Within r2SCAN+rVV10, MgHg3Se4 (P-43m) is found to have a K0 of 52 GPa.
FeGeLiO4 (Imma) was studied in r2SCAN+U, where its K0 equals 141 GPa.
BiPtZn (F-43m) was studied in r2SCAN, where its K0 equals 105 GPa.
Within r2SCAN, LiMoO6P (P21/c) is found to have a K0 of 60 GPa.